crystal  case  theory  remark  result
bare ZnO(101̄0) in the wurtzite structure  ordered monolayer of the thiol C12H23F3S (R-SH → RS* + H*, R = 12,12,12-trifluorododecyl, H* on a surface anion), surface density 2.98 molecules per nm², 1 in each cell  optB88-vdW on rev-vdW-DF2 geometries  not checked against measurements  ΔE_rxn per molecule (vs uncoated surface + gas, negative if favourable) -3.33 eV
clean Cu(100)  ordered monolayer of the sulfonic acid C10H5F17O3S (R-SO3H → RSO3* + ½ H2, R = 1H,1H,2H,2H-perfluorodecyl), surface density 3.16 molecules per nm², 1 in each cell  rev-vdW-DF2  not checked against measurements  ΔE_rxn per molecule (vs uncoated surface + gas, negative if favourable) -1.97 eV; reaction energy per unit area relative to the uncoated surface and gas-phase molecules (negative = favorable) -6.2 eV/nm²; work function of the unfunctionalized surface 4.81 eV
unmodified ZrO₂(1̄11) in the monoclinic phase  ordered monolayer of the carboxylic acid C13H23F3O2 (R-COOH → RCOO* + H*, R = 12,12,12-trifluorododecyl, H* on a surface anion), surface density 2.25 molecules per nm², 1 in each cell  rev-vdW-DF2  not checked against measurements  ΔE_rxn per molecule (vs uncoated surface + gas, negative if favourable) -3.24 eV; reaction energy per unit area relative to the uncoated surface and gas-phase molecules (negative = favorable) -7.3 eV/nm²
adsorbate-free GaN(101̄0)  ordered monolayer of the carboxylic acid C7H6O2 (R-COOH → RCOO* + H*, R = phenyl, H* on a surface anion), surface density 4.06 molecules per nm², 2 in each cell  r2SCAN+rVV10 on rev-vdW-DF2 geometries  not checked against measurements  ΔE_rxn per molecule (vs uncoated surface + gas, negative if favourable) -3.72 eV
clean Ta(110)  ordered monolayer of the amine C18H39N (R-NH2 → RNH2*, R = octadecyl), surface density 5.21 molecules per nm², 2 in each cell  optB88-vdW on rev-vdW-DF2 geometries  not checked against measurements  ΔE_rxn per molecule (vs uncoated surface + gas, negative if favourable) -3.01 eV